Computed values

Q: What does HISS give for O_i near the a-HfO$_{2}$/a-In$_{3}$GaZn$_{2}$O$_{8}$ interface (5.4 Å into the amorphous In3GaZn2O8 from interface 2, bonded to 2 O at charge +2, bonded to 2 In + 1 Zn at charge -2, Fermi level at the VBM of amorphous In3GaZn2O8, against O2 molecules) (remark: one site in one model; its depth differs with its charge; not checked against measurements)?
A: The formation energy (charge +2) is -1.22 eV and the formation energy (charge +1) is 0.07 eV.

Task: estimate the optB88-vdW//rev-vdW-DF2 result for AlH(CH$_{3}$)(ads) on Ni$_{2}$Al$_{3}$(10-11) with Al termination (remark: the same calculation in rev-vdW-DF2 missed its lab check).
Answer: formation energy (against Al(s) and CH4(g)) -0.47 eV

Task: estimate the HISS result for interstitial H near the interfaces of the ZrO$_{2}$/SiO$_{2}$ stack on Si(001) (4.9 Å into the amorphous ZrO2 from interface 2, the first interface of SiO2 with ZrO2, bonded to 1 O at charge +1, bonded to 3 Zr at charge -1, Fermi level at the VBM of Si, against H2 molecules) (remark: one site in one model; not checked against measurements).
Answer: formation energy (charge +1) 0.02 eV and formation energy (charge -1) 0.91 eV

Task: estimate the r²SCAN result for interstitial H near the interface of HfO2 on Ge(001) (5.3 Å into the Ge from interface 2, the lower (001) face of Ge against HfO2, bonded to 2 Ge at charge +1, bonded to 1 Ge at charge -1, Fermi level at the VBM of Ge, against H2 molecules) (remark: one site in one model; not checked against measurements).
Answer: formation energy (charge 0) 1.57 eV and formation energy (charge -1) 1.69 eV

Task: estimate the HSE06 result for interstitial F in amorphous In-Ga oxide (In:Ga = 1:2) (at a site where it rests at charge -1 as a fluoride ion, with F bonded to Ga at 1.98 Å, In at 2.17 Å, In at 2.29 Å, Fermi level at the conduction band minimum, against ½F2) (remark: a learned potential made the glass; not checked against measurements; one site in one model; includes a lasting rearrangement of the glass).
Answer: formation energy (charge -1) -3.00 eV

Q: What does r²SCAN give for Si_i near the SiO$_{2}$/Si$_{3}$N$_{4}$ interface (2.4 Å into the amorphous Si3N4 from interface 1, bonded to 2 N + 1 O + 1 Si at charge +2, bonded to 2 N + 1 Si at charge -2, Fermi level at the VBM of amorphous Si3N4, against Si) (remark: one site in one model; includes a wider rearrangement of the stack; not checked against measurements)?
A: The formation energy (charge +1) is 0.69 eV.

Task: estimate the optB88-vdW//rev-vdW-DF2 result for CH3CH2O adsorbed on Ru(0001) precovered with 2.9 PF3 per nm² (1.02 nm² cell) (remark: the same calculation in rev-vdW-DF2 missed its lab check on clean surfaces).
Answer: formation energy (against CH4(g), H2O(g) and H2(g)) 0.51 eV and change in adsorption energy from the clean surface (positive if weaker) -0.11 eV

Task: estimate the r2SCAN+rVV10//rev-vdW-DF2 result for Al(dmap)(CH3) adsorbed on Al/Cu-terminated η2-CuAl(001) (axes b < c < a) (dmap: 1-dimethylamino-2-propoxide) (remark: the same calculation in rev-vdW-DF2 missed its lab check).
Answer: formation energy (against Al(s), CH4(g), H2O(g), NH3(g) and H2(g)) 2.58 eV

Q: What does HSE06 give for O_i near the a-Al$_{2}$O$_{3}$/a-In$_{3}$GaZn$_{2}$O$_{8}$ interface (1.3 Å into the amorphous Al2O3 from interface 1, bonded to 2 O at charge +2, bonded to 3 Al at charge -2, Fermi level at the VBM of amorphous In3GaZn2O8, against O2 molecules) (remark: one site in one model; includes a wider rearrangement of the stack; not converged with the cell's size; not checked against measurements)?
A: The formation energy (charge 0) is 1.55 eV.

Q: What does RPBE//rev-vdW-DF2 give for cyclo[CCHCHCHCH] coadsorbed with 5.5 preadsorbed O atoms per nm² on Ir(211) (1.09 nm² cell) (remark: the same calculation in rev-vdW-DF2 missed its lab check on clean surfaces)?
A: The formation energy (against CH4(g) and H2(g)) is 7.00 eV and the change in adsorption energy from the clean surface (positive if weaker) is 0.93 eV.

Task: estimate the rev-vdW-DF2 result for SiH$_{2}$OCH(CH$_{3}$)$_{2}$* on Si/Ti-terminated Ti$_{5}$Si$_{3}$(0001) (remark: this method missed its lab check; the program warned about an electronic state).
Answer: formation energy (against CH4(g), H2O(g), SiH4(g) and H2(g)) -1.20 eV

Task: estimate the RPBE//rev-vdW-DF2 result for SiH$_{3}$SiHSiH$_{3}$ on the Si-terminated RhSi(011) surface (MnP type, axes b < a < c) with a precoverage of 8.8 Cl per nm² (1.58 nm² cell) (remark: the same calculation in rev-vdW-DF2 missed its lab check on clean surfaces; an adsorbed state may be short-lived).
Answer: formation energy (against SiH4(g) and H2(g)) 0.52 eV